Computed values

orthorhombic W3Ta2Ge2Si8 in Fmm2 | r2SCAN+SOC | density of states within about 0.4 eV of the Fermi level: 0.237 states/eV per atom
monoclinic Ti3Hf4N7 in C2/m | SCAN | density of states within about 0.4 eV of the Fermi level: 0.366 states/eV per atom